Calculated properties

Q: What does harmonic transition-state theory on optB88-vdW//rev-vdW-DF2 give for the reaction Rh(EtCp)(CO)2* → Rh(cyclo[C(CHCH3)CHCHCHCH])(CO)2* + H* on Rh(111) precovered with 7.6 CO per nm² (supercell area of 1.57 nm²) (remark: the same calculation in rev-vdW-DF2 missed its lab check on clean surfaces' barriers; may be too fast, as any rise to the separated fragments isn't counted)?
A: The 200 °C forward rate constant, log10(k/s⁻¹) is 5.2, the 300 °C forward rate constant, log10(k/s⁻¹) is 6.4 and the 400 °C forward rate constant, log10(k/s⁻¹) is 7.2.

Q: What does harmonic transition-state theory on RPBE//rev-vdW-DF2 give for CH3CH2OH* → CH2CH2OH* + H*, Ir(111), 2.5 Me-amd nm⁻² precoverage (1.61 nm² cell, Me-amd: N,N'-dimethylacetamidinate)?
A: The 200 °C forward rate constant, log10(k/s⁻¹) is -2.1, the 300 °C forward rate constant, log10(k/s⁻¹) is 0.4, the 400 °C forward rate constant, log10(k/s⁻¹) is 2.1 and the log10(k_rev/s⁻¹) at 300 °C, per site at unit coverages is 9.2.

Q: What does harmonic transition-state theory on r2SCAN+rVV10//rev-vdW-DF2 give for the step CH3CH2I* → C2H5* + I* on DMBD-precovered Ru(0001) (1.3 DMBD/nm²) (1.59 nm² cell, dmbd: 2,3-dimethylbutadiene) (remark: the same calculation in rev-vdW-DF2 missed its lab check on clean surfaces' barriers; further bonds break past the saddle)?
A: The 200 °C forward rate constant, log10(k/s⁻¹) is 11.6, the 300 °C forward rate constant, log10(k/s⁻¹) is 11.8, the 400 °C forward rate constant, log10(k/s⁻¹) is 12.0 and the log10(k_rev/s⁻¹) at 300 °C, per site at unit coverages is -2.9.

Task: estimate the harmonic transition-state theory on RPBE//rev-vdW-DF2 result for the reaction Mo((CH3)3CN)2(N(CH3)2)2* → Mo((CH3)3CN)2(N(CH3)2)* + N(CH3)2* on Mo(321) precovered with 1.8 (CH3)3CN per nm² (supercell area of 1.67 nm²) (remark: it may split as it lands; may be too fast, as any rise to the separated fragments isn't counted; the reactant is unbound in this method, so this means little).
Answer: 200 °C forward rate constant, log10(k/s⁻¹) -6.2, 300 °C forward rate constant, log10(k/s⁻¹) -3.1 and 400 °C forward rate constant, log10(k/s⁻¹) -0.9